Computed values

Task: estimate the DFT (r2SCAN) result for an In atom (neighbours O at 2.10, 2.21, 2.27, 2.27, 2.27 and 2.43 Å; H at 2.31 Å; nearest metal Zn at 3.01 Å; 2.31 Å from the defect) at an O vacancy holding one H (charge 0; as H on metal; the missing O was bonded to 2 In and 1 Zn; nearest metals In at 1.8 Å, In at 1.9 Å, Zn at 2.2 Å, Zn at 2.5 Å and In at 3.5 Å) in amorphous InGaZnO4 of low density (5.24 g/cm³) (remark: a learned potential made the glass; this form is never the stable one in HSE06).
Answer: s-orbital spin population in the atom's PAW sphere 0.006 electrons, p component of the local spin magnetization in the PAW sphere 0.003 electrons and local d spin magnetization in the PAW sphere 0.001 electrons